## α-cristobalite SiO2(101) with 4.9 single silanols per nm², Mn atom (in HMnS; bonded to S, and to 2 O of the surface) of the adsorbed product of the step O-Mn(EtCp)* + H2S → O-Mn(SH)* + EtCpH (earlier: Mn(EtCp)2 binds at O-H and loses EtCp as EtCpH), coverage 0.61 per nm²
r²SCAN ΔSCF on r²SCAN+rVV10 geometries results
remark: not checked against measurements; the product may have lower forms; about the mean of a spin-split line; less sure for a transition metal in a compound
initial-state part of the Mn 2p3/2 shift (relative to Mn bonded to 8 C in gaseous Mn(MeCp)(CO)3): -0.61 eV